Simulation summary

- aqueous cleavage of the Si-N bond of Si(OH)3-NHSiH3 (a cluster model of silicon nitride) by water (helped by NH4⁺), 3 further explicit waters, etchant at 1 mol/L, associative path: PBE0-D3(BJ)/SMD//B3LYP-D4 (remark: this method missed its lab check) G(product complex) − G(separated reactants) at 25 °C -12.9 kJ mol⁻¹
- gaseous LaBr2, name: lanthanum dibromide: ωB97M-V//ωB97X-D3(BJ) La 6s character of the excess-electron orbital in the relaxed anion 68 %, La 5d character of the excess-electron orbital in the relaxed anion 24 %, fraction of the relaxed anion's excess-electron orbital outside the occupied free-atom shells 7 %, excess-electron orbital RMS radius (optimised anion) 2.6 angstrom
- one Ca atom on free-standing pristine monolayer 1H-TaS2, where it lands, in a periodic sheet of 48 atoms: rev-vdW-DF2 work function of the atom-bearing side 4.55 eV
- W-W contact between bcc (110) faces with interfacial O at 45.8 at/nm², listed from the bottom up, close-packed rows parallel: LAK + Landauer transport (remark: the same calculation in r2SCAN missed its lab check on sharp joins of pure metals; an idealized interface; tunneling, so only an order of magnitude; a lower structure may exist) RA product 237 fΩ m², R̄ 99.4 %, ballistic Landauer conductance per unit area 0.004197 ×10¹⁵ S/m²
- amorphous phase of InGaZnO4 (270 K/ps quench), In atom (bonded to 6 O at 2.13 to 2.34 Å), defect-free, quenched sample 1: LAK on r²SCAN geometries (remark: such values missed their lab check, which had only other elements; a learned potential made the glass; the sign means little, as η is near 1) nuclear quadrupole interaction constant C_Q(¹¹⁵In) -72 MHz
- 180° domain wall of (100) orientation in HfO2 in its polar orthorhombic Pca2_1 structure, with the tetragonal pattern reversed and the polar layers in register, strained across the polar axis by 0% along a and +1.5% along b: r²SCAN+rVV10 (remark: not checked against measurements) calculated bandgap (of a single domain, on the supercell's k-mesh) 4.96 eV, calculated bandgap (with the walls, on the supercell's k-mesh) 4.94 eV, valence-band edge shift with respect to the single domain -0.03 eV, conduction band edge relative to a single domain's -0.05 eV
- a-In–Ga–Zn–O with cation ratio In:Ga:Zn = 1:1:2, O atom (bonded to 1 In, 1 Ga and 2 Zn; 2.62 Å from the defect) at interstitial H (charge -1; as H on metal; nearest metals Zn at 1.7 Å, Zn at 1.8 Å, Ga at 2.2 Å, Zn at 2.9 Å and Zn at 3.1 Å): DFT (r2SCAN) (remark: such values missed their lab check; a learned potential made the glass; usually not the lowest form at this charge; includes a lasting rearrangement of the glass) ¹⁷O quadrupole coupling constant (C_Q) 3.38 MHz, quadrupolar asymmetry parameter ηQ 0.20
- an antiparallel bilayer of PtSe2 sliding from AbC AcB to AbC BaC stacking, under a vertical pressure of 2 GPa, sites lettered from the bottom, anions in capitals: DFT (LDA) (remark: not checked against measurements) lattice parameter fixed to that of the isolated monolayer 3.679 angstrom, electrostatic potential step change (top − bottom, in vacuum) -255.1 mV, switchable 2D polarization (half the absolute change in out-of-plane dipole moment per unit area) 1.129 pC/m, sliding barrier ΔE 56.39 meV per unit cell, barrier height per unit area along the sliding path 4.812 meV/Å², maximum shear stress along the interlayer sliding path 1134 MPa
- the gas-phase dissociative ionization e⁻ + NHCl2 → NHCl⁺ + Cl + 2 e⁻: CCSD(T)//ωB97X-D3(BJ) (remark: not checked against measurements; a ground state's spin is unsure) thermodynamic threshold (T = 0 K) 12.48 eV
- CH3* + O* → CH2* + OH* step on the (111) surface of Pt: rev-vdW-DF2 (remark: not checked against measurements) reaction energy for separately adsorbed reactants and products 0.12 eV
- Si, Al–In complex (Al_Si–In_Si), charge -1, spin 1/2, about C3v symmetry, nucleus: In with 3 Si at 2.52 Å and 1 Al at 2.71 Å, part of the defect, 2.71 Å from the atom with the most spin: r²SCAN on HSE06 geometries (remark: the isotropic part lacks core polarization; in a test radical the isotropic part was over 25% off the all-electron value) Fermi contact hyperfine parameter a of ¹¹⁵In -21.4 MHz, axial component of the ¹¹⁵In hyperfine tensor, (A∥ − a_iso)/2 141 MHz
- single As-for-Si substitution 3.0 Å under the mixed Co–Si termination of CoSi(100): rev-vdW-DF2 (remark: this method missed its lab check on pure metals) E_seg (vs. equivalent site 4.4 Å deep, negative when this site is preferred) -0.10 eV
- [Ge(H2PO4)(OH)3(H2O)] in aqueous solution, trigonal bipyramidal, singlet, ligand bound by 1 phosphoryl O, protonated at phosphoryl O ×2; ligand, in any protonation state: phosphate: B3LYP-D4/C-PCM with no outer waters max. harmonic vib. freq. 3790 cm-1
- cristobalite-like GeSe2 (space group I-42d), C substituting for Se (C_Se), with the pure elements as reservoirs: r²SCAN+rVV10 with HSE06 band edges (remark: not checked against measurements) E_form (EF at midgap) 4.24 eV, most stable charge state with the Fermi level at midgap -1 e
- decomposition of surface-bound CCHCHCHC(C)CHC to surface-bound CCHC(C)CHCHCC and H on Ru(0001) with 2.0 coadsorbed CN per nm², 1.02 nm² cell: harmonic transition-state theory on RPBE//rev-vdW-DF2 decadic logarithm of the forward rate coefficient in s⁻¹ at 200 °C -1.1, decadic logarithm of the forward rate coefficient in s⁻¹ at 300 °C 1.5, decadic logarithm of the forward rate coefficient in s⁻¹ at 400 °C 3.3, common logarithm of the rate constant of the back reaction in s⁻¹ per site, at 300 °C and unit coverages 4.4
- w-AlN:Gd with Gd at 16.7% of cation sites, (0001) film at -3% biaxial strain, one quasi-random Al40Gd8N48 cell, single domain: DFT (LDA) (remark: the same calculation in r2SCAN+rVV10 missed its lab check) piezoelectric charge constant d33,f of a clamped film, perpendicular to the film plane 3.19 pm/V
- HfO2 (polar orthorhombic, Pca2_1) co-doped with La on 3.12% and Sc on 3.12% of cation sites, with charge-compensating vacancies on 1.56% of the O sublattice, stress-free, one quasi-random Hf30LaScO63 cell: r²SCAN+rVV10 (remark: not checked against measurements) arithmetic mean of the Voigt and Reuss bulk moduli 215 GPa, GH 112 GPa
- La on Hf's site in a stack of amorphous HfO2 and amorphous SiO2 between TiN(001) electrodes with 1.7 more O per nm², 11.2 Å from the electrode's outer plane at interface 2 (with the amorphous SiO2) and 0.3 Å from the boundary between the oxides, in the amorphous HfO2, at a site bonded to 6 O, 8.6×10¹³ per cm²: DFT (r2SCAN) (remark: one site in one model; the charge is unsure) equilibrium defect charge state at the electrode's Fermi level -1 e
- the reaction N(CH3)2* + H2O* → HN(CH3)2* + OH* on Mo(321): optB88-vdW//rev-vdW-DF2 (remark: the same calculation in rev-vdW-DF2 missed its lab check) Ea relative to separately adsorbed reactants 0.60 eV
- As2 Cu1 Y1 (space group P4/nmm), r2SCAN structure: DFT (r2SCAN) ⟨vF⟩ 11.8 ×10⁵ m/s
- gas-phase reaction RhH(PF3)4 → Rh(PF3)4 + H: PBE0-D3(BJ) r(Rh-H), leaving ligand, reactant geometry 1.593 angstrom, total Wiberg-Mayer bond index to the leaving ligand 0.52, relaxed force constant of the breaking bond 243 N/m, q_Bader(leaving ligand) in the reactant -0.11 e, electronic dissociation energy with fragments kept at their geometries in the reactant 330 kJ mol⁻¹
- TiBr4 adsorbed on Si-terminated C54-TiSi2(111) precovered with 8.8 Si per nm², 1.36 nm² cell: optB88-vdW//rev-vdW-DF2 (remark: the same calculation in rev-vdW-DF2 missed its lab check on clean surfaces) adsorption energy E_ads (negative = bound) -0.80 eV
- an O vacancy near the interface of amorphous Al2O3 on amorphous InGa3Zn2O8, 1.2 Å into the amorphous Al2O3 from interface 1, at a site bonded to 2 Al + 1 Ga: hybrid DFT (HSE06) (remark: one site in one model; one charge is only metastable; a nearby site is lower; a lower state of another sort isn't counted; includes a wider rearrangement of the stack; not converged with the cell's size; a lower structure may be missing; this method missed its lab check) +2/0 trap level above the valence band edge of amorphous Al2O3 2.83 eV, E_CBM(a-Al2O3) − ε(+2/0) 2.61 eV
- [Ta(H3SiO4)2(OH)3(H2O)] in aqueous solution, distorted octahedral, singlet, ligand bound by 2 O, protonated at O ×6; ligand, in any protonation state: silicate: B3LYP-D4/C-PCM with no outer waters length of the O–H bond to the most positive H atom 0.971 angstrom, ZPE 419.7 kJ mol⁻¹, coordination number of Ta 6